tetragonal Al3 Au1 Y4 (P4/mmm, #123) by DFT (r2SCAN) (remark: metallic, and in good metals electrons carry most of the heat) -> bulk over shear modulus 2.05, longitudinal sound speed 4.58 km/s, transverse sound speed 2.49 km/s, mean sound speed 2.78 km/s, Debye temperature 289 K, minimum lattice thermal conductivity 0.65 W/(m K)
monoclinic As1 Bi2 La4 Sb1 (P2/m, #10) by r2SCAN+rVV10 (remark: metallic, and in good metals electrons carry most of the heat) -> bulk over shear modulus 1.71, longitudinal sound speed 3.81 km/s, transverse sound speed 2.18 km/s, mean sound speed 2.43 km/s, Debye temperature 223 K, minimum lattice thermal conductivity 0.43 W/(m K)
cubic C5 Zr8 (P4_332, #212) by DFT (r2SCAN) (remark: metallic, and in good metals electrons carry most of the heat) -> bulk over shear modulus 1.55, longitudinal sound speed 6.72 km/s, transverse sound speed 3.95 km/s, mean sound speed 4.38 km/s, Debye temperature 516 K, minimum lattice thermal conductivity 1.3 W/(m K)
monoclinic F8 Sc2 Sr1 (C2/m, #12) by DFT (r2SCAN) -> bulk over shear modulus 3.51, longitudinal sound speed 5.97 km/s, transverse sound speed 2.71 km/s, mean sound speed 3.06 km/s, Debye temperature 403 K, minimum lattice thermal conductivity 1.2 W/(m K)
monoclinic In1 S4 Sb1 (P2/m, #10) by r2SCAN+rVV10 -> bulk over shear modulus 1.62, longitudinal sound speed 3.79 km/s, transverse sound speed 2.21 km/s, mean sound speed 2.45 km/s, Debye temperature 256 K, minimum lattice thermal conductivity 0.56 W/(m K)
monoclinic F5 Mg4 N1 (C2/m, #12) by DFT (r2SCAN) -> bulk over shear modulus 1.99, longitudinal sound speed 6.22 km/s, transverse sound speed 3.41 km/s, mean sound speed 3.80 km/s, Debye temperature 506 K, minimum lattice thermal conductivity 1.4 W/(m K)
tetragonal Mo4 Na5 O16 Y1 (I4_1/a, #88) by DFT (r2SCAN) -> bulk over shear modulus 2.33, longitudinal sound speed 4.80 km/s, transverse sound speed 2.51 km/s, mean sound speed 2.81 km/s, Debye temperature 346 K, minimum lattice thermal conductivity 0.94 W/(m K)
tetragonal Nb3 O10 Rb1 Sr2 (P4/mmm, #123) by DFT (r2SCAN) -> bulk over shear modulus 3.05, longitudinal sound speed 5.40 km/s, transverse sound speed 2.58 km/s, mean sound speed 2.90 km/s, Debye temperature 352 K, minimum lattice thermal conductivity 0.98 W/(m K)
LaAlSi (I-4m2) by DFT (r2SCAN) (remark: metallic, and in good metals electrons carry most of the heat) -> bulk over shear modulus 1.39, longitudinal sound speed 5.84 km/s, transverse sound speed 3.54 km/s, mean sound speed 3.91 km/s, Debye temperature 409 K, minimum lattice thermal conductivity 0.89 W/(m K)
orthorhombic Ag1 Ga1 Zn3 (Cmcm, #63) by DFT (r2SCAN) (remark: metallic, and in good metals electrons carry most of the heat) -> bulk over shear modulus 2.21, longitudinal sound speed 4.15 km/s, transverse sound speed 2.20 km/s, mean sound speed 2.46 km/s, Debye temperature 293 K, minimum lattice thermal conductivity 0.76 W/(m K)
rhombohedral In2 S4 Zn1 (R3m, #160) by r2SCAN+rVV10 -> bulk over shear modulus 2.53, longitudinal sound speed 4.25 km/s, transverse sound speed 2.16 km/s, mean sound speed 2.42 km/s, Debye temperature 255 K, minimum lattice thermal conductivity 0.59 W/(m K)
triclinic C30H32N6NiO4P2S4 (P-1, #2) by r2SCAN+rVV10 -> bulk over shear modulus 2.35, longitudinal sound speed 3.37 km/s, transverse sound speed 1.76 km/s, mean sound speed 1.96 km/s, Debye temperature 266 K, minimum lattice thermal conductivity 0.79 W/(m K)